| compound | symmetry | system | functional | remark | result |
|---|---|---|---|---|---|
| SrPdZnSn2 | P4/nmm, tetragonal | (100) facet, 4.5-Å-thick slab | DFT-HSE06 | - | DOS near EF (about ±0.2 eV) 0.436 states/eV per atom |
| In5Al3Sb8 | Pm | neutral Sb vacancy (site 8 of 8), 32-atom cell, from the pure elements | DFT-HSE06 | doubtful: it includes the strain energy of another functional's geometry | defect formation energy 2.74 eV |
| Cu2AlFeS4 | I-4, tetragonal | - | DFT-r2SCAN | - | enthalpy of formation -0.74 eV per atom |
| MgHgS2 | Cm, monoclinic | - | WC | doubtful: it includes the strain energy of another functional's geometry | enthalpy of formation -0.87 eV per atom |